Calculated properties

PBEsol predicts that HfTiSn2C4 (space group P3m1) (-3% biaxial strain in the (11-20) plane, other dimensions held) (remark: without LO-TO splitting) has a top zone-centre optical mode of 776 1/cm.